DFT results

crystal & space group & method & valence-band separation Ev1 − Ev2 within the VBM spin channel [eV] \\
\hline
trigonal Gd2H2ICl3 & P3m1, trigonal & r2SCAN+rVV10 & 0.00 \\